| Crystal | System | Functional | Remark | Segregation energy from its most stable site in bulk Mo (negative if bound) [eV] |
|---|---|---|---|---|
| asymmetric Σ51 (1 -4 0)/(-10 -2 7) grain boundary (48.9°) in bcc Mo with an interstitial O atom | MLFF-screened site, rank 115 out of 121 counting from the most stable, areal solute concentration 0.81 atoms/nm² | PBEsol | not checked against measurements | -0.50 |